Computed values

With r2SCAN+rVV10, we obtain for SrGdAgSe2S (Cmcm) an electron effective mass along a of 0.59 m_e, an electron effective mass along the b axis of 0.85 m_e and a me* along c of 1.3 m_e.